At the GGA-PBEsol level, Sc2InAlN4 (P2/m) shows an a of 5.346 angstrom, a lattice parameter b of 3.154 angstrom, a c of 5.465 angstrom, a mass per unit volume of 5.505 g/cc, a mean nearest-neighbour distance of 2.176 angstrom and a lattice parameter β (conventional cell) of 109.6 °.

According to N12, Hf2RuTiO8 (Cmmm) has an electronic DOS in a window of about ±0.4 eV centered on the Fermi energy of 0.279 states/eV per atom, a spin polarization P close to the Fermi level of -91.19 % and a largest local magnetic moment (spin contribution) of 1.401 Bohr magnetons.